α-SnO (space group P4/nmm) (-3% uniaxial strain along [110]) was studied in r2SCAN+D3(BJ), where its lowest optical phonon at the zone centre (negative if imaginary) equals 116.3 cm⁻¹.
Within rev-vdW-DF2, Lu₂BiPO₆ (space group R3m) (remark: doubtful) is found to have a hole mass (harmonic mean over directions) of 5.407 m_e.
Within BEEF-vdW, K3LuV2O8 (space group P-3m1) is found to have a theoretical band gap of 3.30 eV.
Li2TlSbBr6 (space group R-3) was studied in HSE06, where its theoretical smallest direct gap equals 3.139 eV.